Q: What does r²SCAN give for Cu$_2$(HF)$_2$(HF$_2$)F$_2$ (space group C2/c)?
A: The formation energy from the elements is -1.59 eV/atom.

Task: estimate the r²SCAN result for La$_2$GaAl$_2$ (space group C2/m).
Answer: imaginary part of the dielectric constant due to interband transitions at 3 eV 12 and imaginary part of the dielectric constant due to interband transitions at 5 eV 8.8

Q: What does r²SCAN give for the 99Ru Mössbauer effect in TiMnRuSn (space group I$\bar{4}$m2)?
A: The ruthenium isomer shift referenced to metallic ruthenium is -0.38 mm/s, the quadrupole coupling eQV_zz at the Ru site is 0.01 mm/s, the main component V$_{zz}$ of the EFG tensor at Ru is 0.068 ×10²¹ V/m² and the Ru quadrupolar asymmetry parameter η$_Q$ is 0.00.

Task: estimate the r²SCAN result for Pd12Sn3Ge (space group P4/mmm).
Answer: CIELAB lightness L* 86, redness (a*) 0.00, b* (CIELAB color) 3 and CIELAB chroma 3